1. gaseous MnCp, name: (cyclopentadienyl)manganese: ωB97M-V without VV10//ωB97X-D3(BJ) dipole moment 0.23 D
2. gaseous Rh(hfac)(CO)2, hfac: hexafluoroacetylacetonate: PBE0-D3(BJ) dipole moment 0.53 D, HOMO energy -7.58 eV, theoretical HOMO-LUMO gap 4.64 eV, zero-point energy 224.3 kJ/mol, standard entropy at 298 K 555 J/(mol K)